Computed values

Calculations on Rb3Ac3NpSe8 [R-3m] with r2SCAN+rVV10 yield a formation energy from the elements of -1.97 eV per atom.

Calculations on tetragonal Sc2NiZnC [P4/mmm] with r2SCAN yield a formation energy from the elements of -0.43 eV per atom.

Calculations on Rb4Ce3YS8 [R-3m] with r2SCAN+rVV10 yield a formation energy from the elements of -2.14 eV per atom.

With r2SCAN, we obtain for tetragonal YMnIn5 [P4/mmm] a formation energy from the elements of -0.33 eV per atom.

Calculations on MgTaRhIr [I-4m2] with r2SCAN yield a formation energy from the elements of -0.66 eV per atom.

With r2SCAN, we obtain for monoclinic Sr3Zn3Si [C2/m] a formation energy from the elements of -0.29 eV per atom.

Calculations on monoclinic Mn2Pd6Sb [C2/m] with r2SCAN yield a formation energy from the elements of -0.40 eV per atom.

Calculations on tetragonal TaNbMo2 [P4/mmm] with r2SCAN yield a formation energy from the elements of -0.16 eV per atom.